First-principles data

- amorphous multicomponent oxide with In, Ga and Zn cations in a mole ratio of 2:1:1, 14 O atoms (those within 4 Å of the defect) at an O vacancy holding two H (charge 0; as two H on metals; the missing O was bonded to 2 Ga and 1 Zn; nearest metals Ga at 1.9 Å, Zn at 1.9 Å, Ga at 2.2 Å, Ga at 2.8 Å and In at 3.6 Å): DFT-r2SCAN (remark: not checked against measurements; a learned potential made the glass; includes a lasting rearrangement of the glass) average initial-state O 1s BE shift vs. the same atoms in the defect-free cell -0.01 eV
- amorphous InGaZnO4 generated with a cooling rate of 270 K/ps, O atom (bonded to 3 In; 2.69 Å from the defect) at an O vacancy holding two H (charge 0; as two H on metals; the missing O was bonded to 2 In and 1 Ga; nearest metals Ga at 1.8 Å, In at 2.3 Å, Zn at 2.8 Å, In at 2.9 Å and Zn at 3.5 Å): LAK on r2SCAN geometries (remark: such values missed their lab check; a learned potential made the glass; includes a lasting rearrangement of the glass) ¹⁷O NMR quadrupolar coupling parameter C_Q 5.21 MHz
- 5-cation-layer free-standing (111) slab of cubic P-43m HfO2, at -3% biaxial strain, bare, held to its symmetry: r2SCAN+rVV10 (remark: not checked against measurements) xx component of the bulk stress tensor at equal strain (x along the 6.95 Å in-plane cell vector, positive for tension) -7.73 GPa, in-plane stress perpendicular to the 6.95 Å cell edge in the bulk crystal at the same strain (tensile positive) -7.75 GPa, σ12 magnitude for bulk material strained to match the film (axis 1 along the 6.95 Å cell edge, axis 2 in-plane) 0.02 GPa
- tetragonal ZrO2:Sc,Nb (P42/nmc, 3.12% Sc and 3.12% Nb relative to all cations), fully relaxed, single Zr30ScNbO64 SQS: DFT-r2SCAN (remark: the same calculation in r2SCAN+rVV10 missed its lab check) mean static dielectric constant at fixed strain 58.9, lowest principal static κ at fixed strain 18.3, intermediate principal static κ at fixed strain 78.1, highest principal static relative permittivity at constant strain 80.2
- N2 adsorbed on Ru(0001): r2SCAN+rVV10//rev-vdW-DF2 (remark: the same calculation in rev-vdW-DF2 missed its lab check on binding energies) ΔG_ads (harmonic approximation, 200 °C, 10 Pa) 0.26 eV, ΔG_ads (harmonic approximation, 300 °C, 10 Pa) 0.48 eV, ΔG_ads (harmonic approximation, 400 °C, 10 Pa) 0.70 eV
- CF2BrCFBr⁺ + F + 2e⁻ channel in electron ionization of gaseous CF2BrCF2Br, parent molecule: 1,2-dibromotetrafluoroethane: CCSD(T)//ωB97X-D3(BJ) thermodynamic threshold (T = 0 K) 13.38 eV
- freestanding Hf0.5Zr0.5O2 membrane with (-101) faces and 8 cation layers, derived from the monoclinic P21/c polymorph, alternating planes of hafnium and zirconium, uptake of 2 H2O per 35 Å² cell on each face: PBEsol on r2SCAN+rVV10 geometries (remark: not checked against measurements; sensitive to the arrangement of H) unsigned vacuum potential jump ΔV_vac between opposite faces 0.00 eV
- Ta replacing Ga at the 180° (21-30) DW in wurtzite-phase GaN, IDB* wall with one kink per 2.5 unit cells, moving by kink propagation, q = +2, wall area per defect 87 Å²: PBEsol on r2SCAN+rVV10 geometries (remark: not checked against measurements; uncorrected for its images' field, which can attract the wall) easier-direction activation barrier for a domain-wall step across the defect 0.652 eV, energy barrier for the DW to step through the point defect, hard direction of motion 0.656 eV, maximum cumulative energy rise as the domain wall passes the defect, easier direction 1.294 eV, overall energy barrier for the domain wall to pass the defect, harder direction 1.294 eV